DFT results

- FeCl3 (P312): r2SCAN+U+rVV10 Fe–Cl nearest-neighbor distance 2.39 Å
- SnNi2Tb2 (P4/mbm): r²SCAN shortest Ni–Ni distance 2.47 Å, Tb–Ni nearest-neighbor distance 2.81 Å, Ni–Sn nearest-neighbor distance 2.92 Å
- PdFe2 (Fd-3m): r²SCAN shortest Fe–Fe distance 2.40 Å, Fe–Pd nearest-neighbor distance 2.82 Å
- InTlO3 (R-3): r²SCAN In–O nearest-neighbor distance 2.14 Å, Tl–O nearest-neighbor distance 2.20 Å